DFT results

Crystal & Symmetry & System & Method & Result \\
\hline
Na2GeTeO6 & P-31c & neutral oxygen vacancy (V_O) & r2SCAN & change of the net moment by a vacancy 0.00 μB \\
HoZr3Ir2 (100) & Pmc21 & - & r2SCAN & surface energy 1.7 J/m² \\
holmium manganite & Pnma & - & a search for hops corrected in HSE06 (with a learned potential, which alone relaxed some or all structures) & migration barrier for interstitial Cu along the easiest path, by HSE06 1.098 eV \\
YCu2Te3 & C2/m & element: Cu & r²SCAN+rVV10, harmonic & root-mean-square displacement of Cu along one axis at 298 K by r2SCAN 0.126 Å \\